Computed values

| compound | space group | theory | remark | highest Γ-point phonon frequency [cm^-1] |
|---|---|---|---|---|
| hexagonal Pd3In2Ge | P6/mmm, hexagonal | DFT-r2SCAN | without LO-TO splitting | 263 |
| orthorhombic CaBiN | Pmmn, orthorhombic | DFT-PBEsol | without LO-TO splitting | 509 |